{"compound": "amorphous phase of In-Ga-Zn-O with 2:3:1 cation stoichiometry", "system": "O atom (bonded to 2 In and 2 Ga; to 1 In and 2 Ga without the defect; 3.32 Å from the defect) at interstitial H (charge -1; as a hydroxyl; nearest metals Zn at 2.3 Å, Zn at 2.4 Å, In at 2.6 Å, Ga at 2.6 Å and Ga at 2.7 Å)", "method": "LAK on r2SCAN geometries", "remark": "such values missed their lab check; a learned potential made the glass; metals trap two of the electrons, and in HSE06 such forms are almost never as stable as charge +1; includes a lasting rearrangement of the glass", "¹⁷O C_Q [MHz]": -1.06}
{"compound": "amorphous In-Ga-Zn oxide (In:Ga:Zn = 3:1:1)", "system": "O atom (of a hydroxyl; neighbours In at 2.18 Å (which has 6 O), In at 2.23 Å (5 O), In at 2.32 Å (5 O); H at 0.998 Å; 1.0 Å from the defect) at interstitial H (charge +1; as a hydroxyl; nearest metals In at 2.6 Å, Ga at 2.7 Å, In at 2.7 Å, In at 2.9 Å and In at 3.0 Å)", "method": "LAK ΔSCF on r2SCAN geometries", "remark": "a learned potential made the glass; without the cell's charged background, about 0.2 eV higher per unit of positive charge", "ΔBE(O 1s) relative to the O mean in the defect-free film [eV]": 1.84}
{"compound": "O adsorbed at 1.6 per nm² on Cl-terminated Ge(111) (one Cl on each top Ge)", "system": "in-plane supercell area: 1.25 nm2", "method": "rev-vdW-DF2//r2SCAN+rVV10", "remark": "a rebuilt layer, which a real surface needn't reach; r2SCAN+rVV10 missed its lab check on level shifts", "vacuum level shift relative to the unmodified surface, referenced to the electrostatic potential deep in the slab [eV]": 0.09}
{"compound": "gaseous AsS", "system": "name: arsenic monosulfide", "method": "G0W0@ωB97X-D3(BJ)//ωB97X-D3(BJ)", "remark": "not checked against measurements", "ionisation energy of occupied level 7, counted from the highest, degenerate levels grouped [eV]": 16.9, "ionisation energy of occupied level 8, counted from the highest, degenerate levels grouped [eV]": 17.7, "ionisation energy of occupied level 9, counted from the highest, degenerate levels grouped [eV]": 23.0}